Calculated properties

Crystal & System & Method & Remark & Result \\
\hline
clean bixbyite-type In₂O₃(111) & etch step CCl4(g) → CCl3 (near the surface, with no covalent bond to it) + Cl (on 2 In), where the CCl3 is held as a cation (CCl4 breaking its C-Cl bond), 1.78 nm² cell & r²SCAN+rVV10 & charges from the smooth valence density & Bader charge on the reacting In in the TS 1.89 e; Bader charge on the reacting O in the TS -1.24 e; Bader charge on the reacting C in the TS 0.42 e; Bader charge on the reacting Cl in the TS -0.58 e \\
clean InP(001)-2×4 with mixed dimers & reaction As(CH3)3(g) → As(CH3)2* + CH3* (dissociative adsorption; As(CH3)2 goes to the P atom and CH3 to the In atom) at the two atoms of one dimer (bare In and bare P), 2.77 nm² cell & r²SCAN+rVV10 & charges from the smooth valence density & net Bader charge of the reacting In at the TS 0.41 e; net Bader charge of the reacting P at the TS -0.75 e; net Bader charge of the reacting As at the TS 0.74 e; net Bader charge of the reacting C at the TS -0.34 e \\